{"compound": "BaPdAsO6", "space_group": "P312", "method": "DFT (PBEsol)", "electronic density of states near the Fermi level (within about 0.2 eV) [states/eV per atom]": 0.634, "G_Hill [GPa]": 40.99, "Hill Young's modulus EH [GPa]": 108.7, "elastic stiffness coefficient c11 [GPa]": 201.8, "elastic stiffness coefficient c12 [GPa]": 101.9, "elastic stiffness coefficient c13 [GPa]": 60.11}
{"compound": "SrAg₂Zn₂", "space_group": "No. 139", "method": "DFT (PBEsol)", "electronic density of states near the Fermi level (within about 0.2 eV) [states/eV per atom]": 0.448}
{"compound": "Ti2IrCo5", "space_group": "Amm2", "method": "rMS-RPBEl", "electronic density of states near the Fermi level (within about 0.2 eV) [states/eV per atom]": 1.010}
{"compound": "CaLaS2", "space_group": "R-3m", "system": "on the lattice of CaYS2", "method": "rev-vdW-DF2", "electronic density of states near the Fermi level (within about 0.2 eV) [states/eV per atom]": 0.314, "Fermi-surface average of vF [10⁵ m/s]": 6.861}